First-principles data

We ran r²SCAN+rVV10 on CoRhTe4 (space group P2/m, No. 10) and found that its modulus of elasticity in shear is 23.0 GPa, its Young's modulus E is 60.6 GPa, its Poisson's ratio ν is 0.32, its calculated density is 7.98 g/cm3, its bulk modulus of elasticity is 48.4 GPa and its elastic anisotropy index Aᵁ is 1.7.
We ran r²SCAN on HfTiN (space group P3m1, No. 156) and found that its modulus of elasticity in shear is 84.7 GPa, its Young's modulus E is 219 GPa, its Poisson's ratio ν is 0.29, its calculated density is 9.52 g/cm3, its bulk modulus of elasticity is 174 GPa and its elastic anisotropy index Aᵁ is 3.5.